First-principles data

hybrid DFT (HSE06) predicts that TaVO5 (P4/n) has a calculated minimum direct band gap of 3.44 eV and a calculated band gap with SOC of 3.32 eV.
r2SCAN+U predicts that Cu₂₀O₈(NO₄)(AsO₄)₇ (P1, #1) has a B_0 of 87 GPa.